Formula & Space group & Functional & Electrical resistivity at 300 K [uOhm cm] & measured \\
\hline
Hf2PSe2 & R-3m & DFT-r2SCAN & 51.0 & - \\
Ta8Rh & I4/mmm & DFT-r2SCAN & 24.0 & - \\
Ca4Ir7Sb6 & Im-3m & DFT-r2SCAN & 97.0 & - \\
Pt2CuIn & P4/mmm & PBEsol+SOC & 8.4 & - \\
Dy4Sb3 & I-43d & DFT-r2SCAN & 120.0 & - \\
rock-salt zirconium nitride & - & DFT-r2SCAN & 14.0 & resistivity 13.6 μΩ cm (rock-salt, bulk, approximate) \\
Li2AgSn & F-43m & DFT-r2SCAN & 9.1 & - \\
Ti2InN MAX phase & - & DFT-r2SCAN & 34.0 & - \\
Mn3B4 & Immm & DFT-PBEsol & 34.0 & resistivity 62 μΩ cm (293 K) \\
Fe5Ni4 & I4/mmm & DFT-PBEsol & 3.1 & - \\
MgAg4Zn4 & I4/mmm & DFT-r2SCAN & 6.0 & - \\
BaSrPdAg & Amm2 & DFT-r2SCAN & 19.0 & - \\